According to r2SCAN+rVV10, Cs2Ca6Au2PbSb3 in P4mm has a formation energy of -0.86 eV/atom.

At the r2SCAN level, Fe2GaB2 in I41/amd shows a formation energy of -0.14 eV/atom.

At the HSE06 level, yttrium silver zirconium fluoride (YAgZrF8) in C2/c, no. 15 shows a formation energy of -3.56 eV/atom.

At the r2SCAN level, Sc5Pt9ZnSn4 in I-4 shows a formation energy of -0.98 eV/atom.

According to r2SCAN+U, silver iron tungsten oxide (AgFeW2O8) in P2/c, no. 13 has a formation energy of -1.86 eV/atom.

According to r2SCAN+rVV10, gallium aluminum antimonide (GaAl6Sb7) in I-4m2, no. 119 has a formation energy of -0.23 eV/atom.

At the r2SCAN level, barium lanthanum aluminum oxide (Ba6La2Al4O15) in Cmc21, no. 36 shows a formation energy of -3.27 eV/atom.

At the r2SCAN+U level, TaFeLaCaO6 in Pc, no. 7 shows a formation energy of -3.16 eV/atom.

According to r2SCAN, strontium rhodium phosphide (SrRh2P4) in I4/mmm, no. 139 has a formation energy of -0.86 eV/atom.

At the r2SCAN level, scandium titanium copper carbide (Sc2Ti2Cu2C3) in P-3m1, no. 164 shows a formation energy of -0.53 eV/atom.

At the r2SCAN level, the Y-Pt compound YPt8 in I4/mmm, no. 139 shows a formation energy of -0.44 eV/atom.

According to r2SCAN, VTi3C3N in I4132, no. 214 has a formation energy of -1.14 eV/atom.

At the r2SCAN level, molybdenum aluminum boride (Mo2AlB2) in Pmmn, no. 59 shows a formation energy of -0.49 eV/atom.

At the r2SCAN level, the Sc-Zr-In-Pb compound Sc2Zr3In10Pb5 in F222, no. 22 shows a formation energy of -0.22 eV/atom.

At the r2SCAN level, the Ni-Zn compound NiZn3 in Cm, no. 8 shows a formation energy of -0.20 eV/atom.

At the r2SCAN level, the La-Mg compound LaMg8 in I4/mmm, no. 139 shows a formation energy of -0.03 eV/atom.

At the r2SCAN+rVV10 level, Ta4SiTe4 in P4/m, no. 83 shows a formation energy of -0.56 eV/atom.

At the r2SCAN level, titanium beryllium phosphide (TiBeP) in P63/mmc, no. 194 shows a formation energy of -0.71 eV/atom.

According to r2SCAN, BaHf3Ti6C6O6 in C2/m has a formation energy of -2.00 eV/atom.

At the r2SCAN+rVV10 level, ordered HgTe0.5Se0.5 in R3m, no. 160 shows a formation energy of -0.18 eV/atom.

At the r2SCAN level, samarium yttrium gold antimonide (Sm2YAu3Sb4) in R-3m, no. 166 shows a formation energy of -0.77 eV/atom.

At the r2SCAN level, calcium lutetium hafnium selenide (CaLu2HfSe6) in Cmcm, no. 63 shows a formation energy of -1.96 eV/atom.

At the r2SCAN+rVV10 level, tantalum oxide (Ta7O17) in Pmmm, no. 47 shows a formation energy of -2.95 eV/atom.

According to r2SCAN, calcium rhodium zinc phosphide (CaRh2ZnP) in P4/nmm, no. 129 has a formation energy of -0.88 eV/atom.